First-principles data

bixbyite In₂O₃, Si incorporated on the In sublattice complexed with W incorporated on the In sublattice (Si_In–W_In)
functional: DFT-HSE06
remark: shallow levels aren't counted
only stable charge: 4 e

MgGaN(100) (P4/nmm), top layer MgGaN, then MgGaN
functional: DFT-r2SCAN
tensile surface stress averaged over directions: -0.5 N/m

ordered Ga₀.₅Al₁.₅O₃ (P1̄), Cl incorporated on the O sublattice (Cl_O), 2i site, fractional coordinates 0.12, 0.83, 0.67, growth regime where this defect forms most readily
functional: r2SCAN with HSE06 band edges
remark: further charges may be stable
formation energy with Fermi level at valence band top (charge +1): -1.16 eV
formation energy with Fermi level at valence band top (charge -1): 10.36 eV

K2LiAlH6 (R-3m), Al on Li's site
functional: r2SCAN with HSE06 band edges
remark: further charges may be stable
zero phonon line (hole capture at charge 0): 2.57 eV
relaxation energy (hole capture at charge 0): 1.11 eV
mean phonon energy (hole capture at charge 0): 116 meV
classical barrier to nonradiative capture (hole capture at charge 0): 0.48 eV
emission peak if radiative (hole capture at charge 0): 1.46 eV
emission width at 300 K (hole capture at charge 0): 0.85 eV